First-principles data

Mg1 O4 W1(11-1) surface in No. 13, O termination above O and MgWO2, from the bulk band edges
functional: DFT-r2SCAN
ionization energy: 8.14 eV